Computed values

Formula & Symmetry & Case & Theory & Result \\
\hline
tetragonal Ti$_2$PtGa & P4/mmm, no. 123 & - & r2SCAN meta-GGA & formation enthalpy -0.67 eV per atom \\
orthorhombic Cs$_2$AgSb & Cmcm, no. 63 & Sb-121 Mossbauer data & r2SCAN+rVV10 & chemical isomer shift of antimony with respect to InSb 0.99 mm/s; Sb quadrupole coupling constant 4.52 mm/s; V$_{zz}$ at the Sb nucleus -10.3 ×10²¹ V/m²; Sb quadrupolar asymmetry parameter η$_Q$ 0.62 \\
cubic AuAl$_7$ & Fm$\bar{3}$m, no. 225 & - & r2SCAN meta-GGA & density of states at the Fermi energy 0.28 per eV per atom \\
CeTm3S6 & P21/m & - & r2SCAN meta-GGA & Ce 5d electron count per atom (filled states) 1.7; Ce 4f electron count per atom (filled states) 1.2; mean energy of the filled cerium 4f states measured from the valence band edge -0.24 eV; Tm 5d electron count per atom (filled states) 1.8; S 3p electron count per atom (filled states) 4.7; mean energy of the filled sulfur 3p states measured from the valence band edge -3.09 eV \\